{"compound": "monoclinic TaNbO5", "space_group": "Pm", "system": "under an applied pressure of 4.5 GPa", "method": "r2SCAN", "longest center-to-vertex distance in the Ta coordination polyhedron [angstrom]": 2.163, "volume strain εV [%]": -1.980}
{"compound": "orthorhombic Cd2SnZnO4", "space_group": "Amm2", "method": "PBE+D3(BJ)", "formation energy from the elements [eV/atom]": -1.07}
{"compound": "orthorhombic FeCoNi2B2", "space_group": "Fmm2", "method": "rVV10", "mean density of states in a window of roughly ±0.2 eV centred on EF [states/eV per atom]": 0.963, "degree of spin polarisation around EF [%]": -37.87, "largest on-site spin moment [Bohr magnetons]": 1.948}
{"compound": "Pt3Zn2Al", "space_group": "P4/mmm", "method": "PET-OMat-S (machine-learned potential)", "formation energy from the elements [eV/atom]": -0.73}
{"compound": "orthorhombic ordered In0.5Ga0.5Se", "space_group": "I222", "method": "r2SCAN", "mean atomic volume [Å³ per atom]": 26.1}
{"compound": "hexagonal BaRu2", "space_group": "P6/mmm", "method": "PBEsol", "mean density of states in a window of roughly ±0.2 eV centred on EF [states/eV per atom]": 0.946, "avg. Fermi velocity vF [10⁵ m/s]": 3.579}
{"compound": "rhombohedral BaAl2ZrO6", "space_group": "R32", "method": "PBEsol", "mean atomic volume [Å³ per atom]": 10.8}
{"compound": "WSTe", "system": "two-dimensional (2D) nanosheet", "method": "PBE", "remark": "doubtful", "ionization energy [eV]": 4.31}
{"compound": "orthorhombic W5Nb", "space_group": "Cmmm", "method": "MACE-MPA-0 (machine-learned potential)", "isotropic shear modulus μ (Hill approximation) [GPa]": 130.2, "Hill Young's modulus EH [GPa]": 345.6}
{"compound": "MnFe2PdNi2", "space_group": "Cm", "method": "SevenNet-l3i5 (machine-learned potential)", "formation energy from the elements [eV/atom]": -0.04}
{"compound": "monoclinic MgZnSi2O6", "space_group": "Cm", "system": "+0.5% equibiaxial strain in (100)", "method": "PBEsol", "cell parameter a [angstrom]": 12.65, "lattice constant b [angstrom]": 2.913, "c-axis length [angstrom]": 5.636, "ρ [g cm⁻³]": 3.930, "average nearest-neighbor distance [angstrom]": 1.709, "smallest first-neighbour distance of magnesium [angstrom]": 1.986}
{"compound": "cubic Au3Ga", "space_group": "Pm-3m", "method": "PBEsol", "C44 [GPa]": 14.17, "ν_VRH": 0.461, "polycrystalline longitudinal sound velocity [km s⁻¹]": 3.157, "aggregate shear-wave velocity VS [km s⁻¹]": 0.851, "θD^el [K]": 113.1}
{"compound": "ilmenite-type MgSnO3", "space_group": "R-3", "system": "at 2.5 GPa", "method": "PBE+D3", "CBM effective mass [m0]": 0.28}
{"compound": "hexagonal GaAl2BN4", "space_group": "P-6m2", "system": "under an applied pressure of 4 GPa", "method": "PBE+D3(BJ)", "mean atomic volume [Å³ per atom]": 10.9}
{"compound": "monoclinic ordered WGe0.25Si1.75", "space_group": "Pm", "system": "+0.8% equibiaxial strain in (001)", "method": "MACE-MPA-0 (machine-learned potential)", "strain energy [meV atom⁻¹]": 3.394, "half-trace of the in-plane stress tensor (compression negative) [GPa]": 4.880}
{"compound": "tetragonal ceria (CeO2)", "space_group": "I4_1/amd", "method": "LDA", "εs": 19.7, "measured": "CeO2 (cubic, Fm-3m): static permittivity 26"}
{"compound": "tetragonal KLaHf2S6", "space_group": "P4/mmm", "method": "r2SCAN", "remark": "doubtful: the cell is unstable against strain in DFT", "incompressibility [GPa]": 82}
{"compound": "Ta3Ti2C5", "space_group": "C2/m", "system": "-1.5% uniaxial strain along [010]", "method": "r2SCAN", "mean density of states in a window of roughly ±0.2 eV centred on EF [states/eV per atom]": 0.286, "strain energy [meV atom⁻¹]": 5.205, "uniaxial stress (+ tensile, − compressive) [GPa]": -10.38}
{"compound": "trigonal MnWSb2", "space_group": "P-3m1", "method": "PBE", "cell parameter a [angstrom]": 4.200, "c-axis length [angstrom]": 5.485, "ρ [g cm⁻³]": 9.557, "average nearest-neighbor distance [angstrom]": 2.763, "smallest first-neighbour distance of antimony [angstrom]": 2.784, "longest center-to-vertex distance in the Sb coordination polyhedron [angstrom]": 2.787}
{"compound": "trigonal HgBe3S4", "space_group": "P3m1", "method": "SevenNet-0 (machine-learned potential)", "mean atomic volume [Å³ per atom]": 17.0}
{"compound": "orthorhombic SnGeSSe", "space_group": "Pmc2_1", "system": "-2% equibiaxial strain in (001)", "method": "rev-vdW-DF2", "remark": "doubtful: the gap is so narrow that the bands may be inverted", "CBM effective mass [m0]": 0.26}
{"compound": "Li2GaAlO4", "space_group": "Pc", "method": "MACE-MPA-0+D3(BJ) (machine-learned potential)", "incompressibility [GPa]": 96}
{"compound": "trigonal PbSbAsO6", "space_group": "P312", "method": "r2SCAN", "hole effective mass (harmonic mean over directions) [m0]": 0.636}
{"compound": "LuSiGeNbO8", "space_group": "I-4m2", "method": "r2SCAN", "formation energy from the elements [eV/atom]": -2.85}